Crystal; Case; Theory; Remark; Ru-H distance of the bond formed in the reaction, in the product geometry [Å]
amorphous SiO2 (4.1 OH/nm²) after the reaction O-H* + Ru(PhEt)(Et-chd) → O-Ru(PhEt)(Et-chd·H)*; reaction Ru(PhEt)(Et-chd·H)* + H2 → RuH(PhEt)* + Et-chd·H2, 1.45 nm² cell; r2SCAN+rVV10; "one patch of a glass that a learned potential made; the precursor's own reaction is doubtful; the slab has a lower form"; 1.60